1. chalcopyrite GaAlN2, +2.4% equibiaxial strain in (100): optB88-vdW calculated band gap 2.84 eV
2. NiRhAl2 [R3m]: HSE12s+SOC calculated band gap 0.00 eV